* 4H-carborundum (space group P6₃mc, no. 186), Mo interstitial, 4H polytype, charge +1, spin 1/2, about C3v symmetry, nucleus: Si with 4 C at 1.78 to 2.06 Å and 1 Mo at 2.19 Å, 2.19 Å from the atom with the most spin, mean of 3 alike: HSE (remark: the isotropic part lacks core polarization) ²⁹Si HFC Axx (principal value of smallest magnitude) 11.6 MHz, middle principal silicon-29 HFC value by magnitude 15.4 MHz, ²⁹Si principal hyperfine coupling constant of largest magnitude 16.1 MHz